cubic Mo (#229), Si-F complex (substitutional Si and off-center substitutional F on two Mo sites), 108-atom host supercell
functional: r²SCAN
remark: not checked against measurements; may include binding to the vacancy beside F; only an order of magnitude, with no vibrational entropy
log₁₀ Keq for the pairing reaction X + Y ⇌ XY at 100 °C (dilute limit, concentrations normalized per host atom): 5.0
log₁₀ Keq for the pairing reaction X + Y ⇌ XY at 400 °C (dilute limit, concentrations normalized per host atom): 3.0